DFT results

PET-OMAD-S (machine-learned potential) gives ordered Sn0.5Ge0.25Si0.25 in P-4m2 a stiffness matrix element C44 of 35.50 GPa, an isotropic Poisson ratio (VRH) of 0.282, a Vickers hardness (empirical model) of 4.152 GPa, an aggregate compressional wave velocity V_P of 4.231 km s⁻¹, a transverse sound velocity v_t of the polycrystalline aggregate of 2.330 km s⁻¹ and a Debye temperature from elastic wave velocities of 255.5 K.